Computed values

| formula | space group | system | theory | remark | γ_surf [J m⁻²] |
|---|---|---|---|---|---|
| (01-18) SiBCP surface | R3m | - | r2SCAN+rVV10 | may be polar | 2.42 |
| (10-3) Al3LiNa6Ge2O12 surface | Pc | - | DFT-r2SCAN | - | 1.03 |
| (01-12) Os10Ta3Zr2Sc5 surface | R3m | - | DFT-r2SCAN | - | 2.91 |
| (11-20) Ac3AsS3 surface | R3c | - | DFT-r2SCAN | - | 0.88 |
| Ca3Zn3Te2O12 | Ia-3d | (100) surface | DFT-r2SCAN | may be polar | 1.56 |
| (010) Cu4LiO8 surface | C2/m | - | DFT-r2SCAN | - | 0.20 |
| (0001) BeCHF2 surface | P-3m1 | - | r2SCAN+rVV10 | - | 0.07 |
| (102) CdHg2MgTe4 surface | I-42m | - | r2SCAN+rVV10 | - | 0.34 |